crystal & symmetry & theory & remark & result \\
\hline
LaSi on InAlAs2(110) & - & r²SCAN with HSE06 band edges & this method failed a lab check: a barrier's change between two contacts on one III–V crystal; this method failed a lab check: a barrier's change between two nitrides or other such compounds on Si or Ge & barrier height ΦBn 0.483 eV; barrier height ΦBp 0.877 eV \\
Zr(0001)–1L MoSe₂ interface & - & r²SCAN+rVV10 & the sheet didn't stay whole & unrelaxed separation energy per unit area 2.43 J/m^2; interfacial separation d_int 1.97 Å; contact work function 4.33 eV; vacuum level (VL) shift due to the added sheet 0.0920 eV \\
beta-pyrochlore RbOs₂O₆ & - & DFT-r2SCAN & - & density ρ 7.22 g/cm³; ΔE vs. competing phases -27 meV atom⁻¹; E_coh per atom 5.12 eV per atom; DOS at the Fermi level 0.25 per eV per atom \\
Zr₅Ge₃(10-10)/CaGeN₂(001) & - & r²SCAN+rVV10 with HSE06 band edges & this method failed a lab check: a barrier's change between two metals on one substrate & barrier height ΦBn 1.97 eV; barrier height ΦBp 2.04 eV \\
6H SiC(0001)B/cubic HfO₂(111) interface & - & r²SCAN+rVV10 & - & W_sep 2.62 J/m^2; shortest nearest-neighbour distance across the interface 1.93 Å; interfacial dipole 1.52 eV \\
WN(0001)/hexagonal Co(0001) interface & - & r²SCAN+rVV10 & - & W_sep 5.78 J/m^2; shortest nearest-neighbour distance across the interface 2.41 Å; contact potential difference 0.203 eV \\
GaSb/InAs₀.₅₆₂₅P₀.₁₈₇₅Sb₀.₂₅ heterojunction, (001) orientation, at the in-plane lattice constant of InAs & - & HSE06 + SOC & - & Ec(InAs₀.₅₆₂₅P₀.₁₈₇₅Sb₀.₂₅) - Ec(GaSb) -0.768 eV; Ev(GaSb) - Ev(InAs₀.₅₆₂₅P₀.₁₈₇₅Sb₀.₂₅) 0.354 eV; computed band gap Eg of GaSb 0.610 eV; computed band gap Eg of InAs₀.₅₆₂₅P₀.₁₈₇₅Sb₀.₂₅ 0.196 eV \\
BaNi2Si2 & Cmcm & DFT-r2SCAN & - & enthalpy of formation -0.59 eV per atom \\
CoSi₂/ZnS(110) & - & DFT-r2SCAN & - & interface energy 1.61 J/m^2 \\
HfN(100)/AlGaAs₂(112) [zincblende (110)] interface & - & r²SCAN+rVV10 & this method failed a lab check: work of separation & W_sep 1.59 J/m^2 \\
ZrGe₂(010)/PtCoO₂(0001) interface, fit 2 & - & r²SCAN+rVV10 & - & W_sep 5.31 J/m^2; shortest nearest-neighbour distance across the interface 2.35 Å; contact potential difference -0.0600 eV \\
MgB₂(0001)/CuScO₂(11-22) & - & r²SCAN+rVV10 with HSE06 band edges & this method failed a lab check: a barrier's change between two metals on one substrate & barrier height ΦBn 2.44 eV; barrier height ΦBp 1.21 eV \\